MgLaRu2Ge2 (P4mm), Ag substituting for Ru, 1 in 8 by DFT-PBEsol => substitution energy E_sub 1.3 eV
Pt (platinum) (No. 225), Ir_Pt center, 1/27 substitution by r2SCAN+rVV10 => substitution energy E_sub 0.3 eV